L12 MnNi3 [Pm-3m, #221], substitutional Ir impurity at the Ni site (Ir_Ni), 1-in-24 replacement
functional: GGA-PBEsol
substitutional energy: -0.07 eV

Ca2Ir4CuGe3 [C222, #21], substitutional Al impurity at the Ge site (Al_Ge) (4-fold site), 1-in-9 replacement
functional: GGA-PBEsol
substitutional energy: -0.21 eV

Y5Ir3 [P63/mcm], Ta substituting for Y (14-fold site), 1 in 20
functional: MACE-MPA-0 (machine-learned potential)
substitutional energy: 0.84 eV

Y3SnTe2 [C2/c], Se substituting for Te (site 2 of 2), 1 in 12
functional: optB88-vdW
remark: doubtful: it includes the strain energy of another functional's geometry
substitutional energy: -0.60 eV

Sc5In2Al [Fmmm, #69], substitutional Zn impurity at the Al site (Zn_Al), 1-in-4 replacement
functional: GGA-PBEsol
remark: doubtful: it relaxed to a cell whose proportions differ from the given one's by over 8%
substitutional energy: 0.60 eV

Mg2CrMn3S8 [R-3m], As substituting for S (next to 1 Mg and 3 Mn), 1 in 16
functional: HSE06
remark: doubtful: it includes the strain energy of another functional's geometry
substitutional energy: 1.32 eV

A15 Nb3Ge [Pm-3n], Sb substituting for Nb, 1 in 24
functional: SCAN+rVV10
remark: doubtful: it includes the strain energy of another functional's geometry
substitutional energy: 0.35 eV

NiCuSn2 [P-3m1, #164], substitutional In impurity at the Sn site (In_Sn), 1-in-18 replacement
functional: BEEF-vdW
remark: doubtful: it includes the strain energy of another functional's geometry
substitutional energy: 0.19 eV

BaSn3O4 [P-62c, #190], substitutional Bi impurity at the Sn site (Bi_Sn), 1-in-12 replacement
functional: LDA
remark: doubtful: it includes the strain energy of another functional's geometry
substitutional energy: 1.93 eV

CdB2GeO6 [R-3, #148], substitutional Be impurity at the B site (Be_B), 1-in-8 replacement
functional: vdW-DF-cx
remark: doubtful: it includes the strain energy of another functional's geometry
substitutional energy: 2.49 eV

Y6PAs5 [C2/m, #12], substitutional Ba impurity at the Y site (Ba_Y) (site 1 of 2), 1-in-18 replacement
functional: GGA-PBEsol
substitutional energy: 2.42 eV

Ruddlesden–Popper Sr3Ti2O7 [I4/mmm, #139], substitutional Br impurity at the O site (Br_O) (site 2 of 3), 1-in-14 replacement
functional: r²SCAN-L
remark: doubtful: it includes the strain energy of another functional's geometry
substitutional energy: 3.49 eV

BaLa2ZnS5 [I4/mcm, #140], substitutional Ce impurity at the La site (Ce_La), 1-in-8 replacement
functional: PET-OMat-S (machine-learned potential)
substitutional energy: 0.50 eV

AgCdAlTe3 [Cm, #8], substitutional Sn impurity at the Al site (Sn_Al), 1-in-6 replacement
functional: r²SCAN
substitutional energy: 1.41 eV

KMgTlSiTe4 [I222, #23], substitutional Ag impurity at the Mg site (Ag_Mg), 1-in-4 replacement
functional: mBEEF
remark: doubtful: it includes the strain energy of another functional's geometry
substitutional energy: 2.31 eV

LiCd2AlSe4 [I-4, #82], substitutional Ga impurity at the Al site (Ga_Al), 1-in-5 replacement
functional: r²SCAN+rVV10
substitutional energy: 0.84 eV